Calculated properties

According to LDA, MoSTe in R3m has an E_form of -0.65 eV/atom. According to rev-vdW-DF2, GaB5N4P2 in Amm2 has an E_form of -0.03 eV/atom.